According to r²SCAN+rVV10, Si$_{0.315}$C$_{0.352}$N$_{0.333}$:H glass (46 at.% H, density 2.296 g/cm³) (remark: a learned potential made the glass) has a Young's modulus of 148 GPa, a mean number of nearest neighbours of 3.66, an average bond distance of 1.731 Å, a formation energy per atom of -0.384 eV atom⁻¹ and a P of 8.7 GPa. According to r²SCAN+rVV10, amorphous C73B22H5 at 2.493 g/cm³ (remark: a learned potential made the glass) has a Young's modulus of 343 GPa, a mean number of nearest neighbours of 3.48, an average bond distance of 1.529 Å, a formation energy per atom of 0.459 eV atom⁻¹ and a P of 3.7 GPa. According to r²SCAN+rVV10, Si$_{0.333}$C$_{0.667}$:H glass (40 at.% H, density 2.395 g/cm³) (remark: a learned potential made the glass) has a Young's modulus of 185 GPa, an average bond distance of 1.795 Å, a formation energy per atom of 0.0827 eV atom⁻¹ and a P of 11 GPa. According to r²SCAN+rVV10, silicon-nitrogen-oxygen-hydrogen glass (30 at.% Si, 23 at.% N, 10 at.% O and 37 at.% H, density 2.432 g/cm³) (remark: a learned potential made the glass) has a Young's modulus of 106 GPa, an average bond distance of 1.710 Å, a formation energy per atom of -0.863 eV atom⁻¹ and a P of 6.8 GPa. At the r²SCAN+rVV10 level, silicon-carbon-nitrogen-oxygen glass (62 at.% Si, 14 at.% C, 18 at.% N and 6 at.% O, density 2.593 g/cm³) (remark: a learned potential made the glass) shows a Young's modulus of 167 GPa, an average bond distance of 2.007 Å, a formation energy per atom of -0.376 eV atom⁻¹ and a P of -3.1 GPa. At the r²SCAN+rVV10 level, boron-carbon-nitrogen glass (25 at.% B, 65 at.% C and 10 at.% N, density 3.435 g/cm³) (remark: a learned potential made the glass) shows a Young's modulus of 809 GPa, a mean number of nearest neighbours of 4.06, an average bond distance of 1.546 Å, a formation energy per atom of 0.412 eV atom⁻¹ and a P of 41 GPa. According to r²SCAN+rVV10, amorphous H44C29Si17O10 at 2.329 g/cm³ (remark: a learned potential made the glass) has a Young's modulus of 139 GPa, an average bond distance of 1.744 Å, a formation energy per atom of -0.411 eV atom⁻¹ and a P of 12 GPa. According to r²SCAN+rVV10, amorphous B46N46C8 at 3.017 g/cm³ (remark: a learned potential made the glass) has a Young's modulus of 484 GPa, a mean number of nearest neighbours of 3.56, an average bond distance of 1.529 Å, a formation energy per atom of -0.735 eV atom⁻¹ and a P of 7.2 GPa. According to r²SCAN+rVV10, B$_2$C$_3$ glass (density 2.718 g/cm³) (remark: a learned potential made the glass) has a Young's modulus of 440 GPa, a mean number of nearest neighbours of 3.97, an average bond distance of 1.592 Å, a formation energy per atom of 0.428 eV atom⁻¹ and a P of 8.6 GPa. At the r²SCAN+rVV10 level, amorphous C59Si25N10B6 at 3.062 g/cm³ (remark: a learned potential made the glass) shows a Young's modulus of 356 GPa, a mean number of nearest neighbours of 3.71, an average bond distance of 1.702 Å, a formation energy per atom of 0.225 eV atom⁻¹ and a P of 8.8 GPa. At the r²SCAN+rVV10 level, B$_{0.278}$C$_{0.722}$:H glass (10 at.% H, density 2.823 g/cm³) (remark: a learned potential made the glass) shows a Young's modulus of 501 GPa, a mean number of nearest neighbours of 3.92, an average bond distance of 1.562 Å, a formation energy per atom of 0.449 eV atom⁻¹ and a P of 19 GPa. According to r²SCAN+rVV10, amorphous N50Si40H10 at 2.957 g/cm³ (remark: a learned potential made the glass) has a Young's modulus of 239 GPa, an average bond distance of 1.767 Å, a formation energy per atom of -0.921 eV atom⁻¹ and a P of 0.49 GPa.